low-density amorphous InGaZnO4 (4.75 g/cm³), O atom (bonded to 2 In and 1 Ga; 3.15 Å from the defect) at an O vacancy holding one H (charge -1; as H on metal; the missing O was bonded to 3 In; nearest metals In at 2.0 Å, In at 2.2 Å, In at 2.3 Å, Ga at 3.2 Å and Zn at 3.6 Å)
functional: HSE06 on r2SCAN geometries
remark: such values missed their lab check; a learned potential made the glass; it may ionize in a larger cell; metals trap two of the electrons, and in HSE06 such forms are almost never as stable as charge +1; the sign means little, as η is near 1
electric quadrupole coupling constant C_Q of the O-17 nucleus: -4.04 MHz

amorphous Ga-Zn oxide (Ga:Zn = 1:2), O atom (bonded to 1 Ga and 3 Zn; 3.62 Å from the defect) at an O vacancy (charge +2; the missing O was bonded to 4 Zn; nearest metals Zn at 2.2 Å, Zn at 2.6 Å, Zn at 3.0 Å, Ga at 3.1 Å and Zn at 3.2 Å)
functional: HSE06 on r2SCAN geometries
remark: such values missed their lab check; a learned potential made the glass
electric quadrupole coupling constant C_Q of the O-17 nucleus: 2.11 MHz

In-Ga-Zn oxide (amorphous, 3:2:1 metal atomic ratio), O atom (bonded to 3 In and 1 Ga at 1.95 to 2.39 Å), quenched sample no. 2, free of defects
functional: HSE06 on r2SCAN geometries
remark: such values missed their lab check; a learned potential made the glass; the sign means little, as η is near 1
electric quadrupole coupling constant C_Q of the O-17 nucleus: 2.06 MHz

amorphous gallium zinc oxide with an atomic Ga:Zn ratio of 5:1, O atom (bonded to 2 Ga and 1 Zn at 1.82 to 2.05 Å) (the lower in coupling of 2 such), quenched sample no. 2, free of defects
functional: r2SCAN with semicore states
remark: such values missed their lab check; a learned potential made the glass
electric quadrupole coupling constant C_Q of the O-17 nucleus: 5.52 MHz

amorphous In-Ga-Zn oxide (In:Ga:Zn = 1:2:1), O atom (bonded to 1 In, 2 Ga and 1 Zn at 1.85 to 2.42 Å), defect-free, quenched sample 4
functional: LAK on r2SCAN geometries
remark: such values missed their lab check; a learned potential made the glass
electric quadrupole coupling constant C_Q of the O-17 nucleus: -3.29 MHz

In-Ga-Zn oxide (amorphous, 1:1:2 metal atomic ratio), O atom (bonded to 1 In, 1 Ga and 2 Zn at 1.90 to 2.25 Å), quenched sample no. 4, free of defects
functional: r²SCAN
remark: such values missed their lab check; a learned potential made the glass
electric quadrupole coupling constant C_Q of the O-17 nucleus: 3.10 MHz
asymmetry parameter of the nuclear quadrupole interaction: 0.88

amorphous indium zinc oxide with an atomic In:Zn ratio of 5:1, O atom (bonded to 3 In; 3.79 Å from the defect) at an O vacancy holding one H (charge -1; as H on metal; the missing O was bonded to 3 In; nearest metals In at 1.9 Å, In at 2.0 Å, In at 2.4 Å, In at 2.7 Å and Zn at 4.0 Å)
functional: r²SCAN
remark: such values missed their lab check; a learned potential made the glass; the structure isn't a minimum in HSE06; it may ionize in a larger cell; metals trap two of the electrons, and in HSE06 such forms are almost never as stable as charge +1
electric quadrupole coupling constant C_Q of the O-17 nucleus: 7.37 MHz
asymmetry parameter of the nuclear quadrupole interaction: 0.26

In-Ga-Zn oxide (amorphous, 1:4:1 metal atomic ratio), O atom (bonded to 2 In and 1 Ga; 2.58 Å from the defect) at interstitial H (charge +1; as a hydroxyl; nearest metals Ga at 2.5 Å, Zn at 2.5 Å, In at 3.0 Å, Ga at 3.4 Å and In at 3.4 Å)
functional: r²SCAN
remark: such values missed their lab check; a learned potential made the glass
electric quadrupole coupling constant C_Q of the O-17 nucleus: 4.30 MHz
asymmetry parameter of the nuclear quadrupole interaction: 0.19

amorphous indium gallium oxide with an atomic In:Ga ratio of 1:1, O atom (bonded to 3 In and 1 Ga; 3.06 Å from the defect) at an O vacancy (charge +2; the missing O was bonded to 1 In and 3 Ga; nearest metals In at 2.0 Å, Ga at 2.3 Å, Ga at 2.5 Å, Ga at 2.6 Å and Ga at 2.9 Å)
functional: r²SCAN
remark: such values missed their lab check; a learned potential made the glass
electric quadrupole coupling constant C_Q of the O-17 nucleus: 2.83 MHz
asymmetry parameter of the nuclear quadrupole interaction: 0.69

In-Ga-Zn oxide (amorphous, 4:2:3 metal atomic ratio), O atom (bonded to 3 In and 1 Zn at 2.11 to 2.21 Å), quenched sample no. 2, free of defects
functional: LAK on r2SCAN geometries
remark: such values missed their lab check; a learned potential made the glass
electric quadrupole coupling constant C_Q of the O-17 nucleus: -3.20 MHz

In-Ga-Zn oxide (amorphous, 2:1:1 metal atomic ratio), O atom (bonded to 2 In and 2 Zn; 3.42 Å from the defect) at interstitial H (charge -1; as a hydroxyl; nearest metals Zn at 2.5 Å, Ga at 2.8 Å, In at 2.8 Å, In at 3.0 Å and In at 3.0 Å)
functional: HSE06 on r2SCAN geometries
remark: such values missed their lab check; a learned potential made the glass; it may ionize in a larger cell; metals trap two of the electrons, and in HSE06 such forms are almost never as stable as charge +1
electric quadrupole coupling constant C_Q of the O-17 nucleus: -1.44 MHz

amorphous In-Ga-Zn oxide (In:Ga:Zn = 10:1:1), O atom (bonded to 4 In; 3.87 Å from the defect) at an O vacancy holding two H (charge +2; as one H on metal and a hydroxyl; the missing O was bonded to 3 In and 1 Zn; nearest metals In at 1.9 Å, In at 2.3 Å, Zn at 2.6 Å, In at 2.8 Å and In at 3.4 Å)
functional: r²SCAN
remark: such values missed their lab check; a learned potential made the glass
electric quadrupole coupling constant C_Q of the O-17 nucleus: 2.01 MHz
asymmetry parameter of the nuclear quadrupole interaction: 0.33

In-Ga-Zn oxide (amorphous, 4:1:1 metal atomic ratio), O atom (bonded to 2 In, 1 Ga and 1 Zn at 1.96 to 2.10 Å), quenched sample no. 4, free of defects
functional: r2SCAN with semicore states
remark: such values missed their lab check; a learned potential made the glass
electric quadrupole coupling constant C_Q of the O-17 nucleus: -2.21 MHz

amorphous form of In2O3, O atom (bonded to 3 In; 2.72 Å from the defect) at an O vacancy holding two H (charge +2; as one H on metal and a hydroxyl; the missing O was bonded to 4 In; nearest metals In at 2.0 Å, In at 2.1 Å, In at 2.7 Å, In at 2.8 Å and In at 3.8 Å)
functional: r²SCAN
remark: such values missed their lab check; a learned potential made the glass
electric quadrupole coupling constant C_Q of the O-17 nucleus: 5.38 MHz
asymmetry parameter of the nuclear quadrupole interaction: 0.51

amorphous gallium zinc oxide with an atomic Ga:Zn ratio of 1:1, O atom (bonded to 3 Ga at 1.80 to 1.88 Å), quenched sample no. 2, free of defects
functional: r²SCAN
remark: such values missed their lab check; a learned potential made the glass
electric quadrupole coupling constant C_Q of the O-17 nucleus: 4.58 MHz
asymmetry parameter of the nuclear quadrupole interaction: 0.39

amorphous indium zinc oxide with an atomic In:Zn ratio of 1:3, O atom (neighbours Zn at 1.95 Å (which has 3 O), Zn at 1.98 Å (4 O), In at 2.09 Å (5 O), In at 2.13 Å (6 O); 2.78 Å from the defect) at an O vacancy (charge 0; the missing O was bonded to 2 In and 2 Zn; nearest metals Zn at 1.6 Å, In at 2.0 Å, Zn at 2.2 Å, In at 2.6 Å and Zn at 2.7 Å)
functional: r²SCAN
remark: such values missed their lab check; a learned potential made the glass; it may ionize in a larger cell
electric quadrupole coupling constant C_Q of the O-17 nucleus: 4.23 MHz
asymmetry parameter of the nuclear quadrupole interaction: 0.39

amorphous In-Ga-Zn oxide (In:Ga:Zn = 1:3:6), O atom (bonded to 4 Zn; 3.12 Å from the defect) at interstitial H (charge -1; as H on metal; nearest metals Zn at 1.6 Å, Zn at 1.7 Å, Ga at 2.3 Å, Zn at 2.9 Å and Zn at 3.0 Å)
functional: HSE06 on r2SCAN geometries
remark: such values missed their lab check; a learned potential made the glass; usually not the lowest form at this charge
electric quadrupole coupling constant C_Q of the O-17 nucleus: 2.46 MHz

In-Ga-Zn oxide (amorphous, 5:1:3 metal atomic ratio), O atom (bonded to 2 In, 1 Ga and 1 Zn; 2.66 Å from the defect) at an O vacancy holding one H (charge +1; as H on metal; the missing O was bonded to 1 Ga and 2 Zn; nearest metals Ga at 1.8 Å, Zn at 2.0 Å, Zn at 2.3 Å, Zn at 2.9 Å and Zn at 3.2 Å)
functional: HSE06 on r2SCAN geometries
remark: such values missed their lab check; a learned potential made the glass; the sign means little, as η is near 1
electric quadrupole coupling constant C_Q of the O-17 nucleus: 1.66 MHz

In-Ga-Zn oxide (amorphous, 3:1:2 metal atomic ratio), O atom (bonded to 1 In and 3 Ga at 1.95 to 2.26 Å), quenched sample no. 2, free of defects
functional: HSE06 on r2SCAN geometries
remark: such values missed their lab check; a learned potential made the glass
electric quadrupole coupling constant C_Q of the O-17 nucleus: 1.77 MHz

In-Ga-Zn oxide (amorphous, 1:3:2 metal atomic ratio), O atom (bonded to 1 In, 1 Ga and 1 Zn; 2.49 Å from the defect) at an O vacancy holding one H (charge +1; as H on metal; the missing O was bonded to 1 In, 1 Ga and 2 Zn; nearest metals Ga at 1.8 Å, Zn at 1.9 Å, In at 2.4 Å, Zn at 2.6 Å and Ga at 3.6 Å)
functional: HSE06 on r2SCAN geometries
remark: such values missed their lab check; a learned potential made the glass
electric quadrupole coupling constant C_Q of the O-17 nucleus: 4.66 MHz

In-Ga-Zn oxide (amorphous, 2:1:2 metal atomic ratio), O atom (bonded to 1 In and 2 Zn; to 1 In and 3 Zn without the defect; 3.87 Å from the defect) at interstitial H (charge +1; as a hydroxyl; nearest metals Ga at 2.3 Å, Zn at 2.5 Å, In at 2.5 Å, Ga at 2.6 Å and Zn at 2.9 Å)
functional: r²SCAN
remark: such values missed their lab check; a learned potential made the glass; the sign means little, as η is near 1
electric quadrupole coupling constant C_Q of the O-17 nucleus: 4.62 MHz
asymmetry parameter of the nuclear quadrupole interaction: 0.99

amorphous form of Ga2O3, O atom (bonded to 3 Ga; 3.12 Å from the defect) at an O vacancy (charge +2; the missing O was bonded to 3 Ga; nearest metals Ga at 2.4 Å, Ga at 2.4 Å, Ga at 3.0 Å, Ga at 3.2 Å and Ga at 3.5 Å)
functional: HSE06 on r2SCAN geometries
remark: such values missed their lab check; a learned potential made the glass; includes a lasting rearrangement of the glass
electric quadrupole coupling constant C_Q of the O-17 nucleus: 3.75 MHz

In-Ga-Zn oxide (amorphous, 5:1:6 metal atomic ratio), O atom (bonded to 1 Ga and 3 Zn; 2.72 Å from the defect) at an O vacancy (charge 0; the missing O was bonded to 2 In and 1 Ga; nearest metals Ga at 1.5 Å, In at 1.8 Å, Zn at 3.2 Å, In at 3.3 Å and Zn at 3.4 Å)
functional: LAK on r2SCAN geometries
remark: such values missed their lab check; a learned potential made the glass; includes a lasting rearrangement of the glass
electric quadrupole coupling constant C_Q of the O-17 nucleus: 3.83 MHz

amorphous gallium zinc oxide with an atomic Ga:Zn ratio of 1:5, O atom (bonded to 4 Zn; 2.73 Å from the defect) at interstitial H (charge +1; as a hydroxyl; nearest metals Zn at 2.4 Å, Zn at 2.6 Å, Zn at 2.6 Å, Zn at 2.6 Å and Zn at 2.7 Å)
functional: HSE06 on r2SCAN geometries
remark: such values missed their lab check; a learned potential made the glass; the sign means little, as η is near 1
electric quadrupole coupling constant C_Q of the O-17 nucleus: 1.48 MHz